Calculations on an O atom (bonded to 1 Ga and 2 Zn; 2.59 Å from the defect) at an O vacancy (charge 0; the missing O was bonded to 1 In, 1 Ga and 1 Zn; nearest metals Ga at 1.6 Å, In at 1.8 Å, Zn at 1.9 Å, Zn at 3.1 Å and Zn at 3.1 Å) in amorphous InGaZnO4 of low density (5.53 g/cm³) with HSE06 on r2SCAN geometries (remark: such values missed their lab check; a learned potential made the glass; includes a lasting rearrangement of the glass) yield a C_Q(¹⁷O) of 5.18 MHz.